Q: What does r2SCAN+D3(BJ) give for C8H4N2 [P21/c] (at 1.5 GPa)?
A: The average electron effective mass is 1.56 m_0.